First-principles data

We ran HSE06 on r²SCAN geometries on an O atom (bonded to 2 In, 1 Ga and 1 Zn; 2.50 Å from the defect) at an O vacancy holding two H (charge 0; as two H on metals; the missing O was bonded to 2 In, 1 Ga and 1 Zn; nearest metals Ga at 2.1 Å, In at 2.2 Å, Zn at 2.3 Å, In at 2.5 Å and Zn at 3.2 Å) in amorphous InGaZnO4 (remark: such values missed their lab check; a learned potential made the glass) and found that its oxygen-17 quadrupolar coupling C_Q is -1.11 MHz.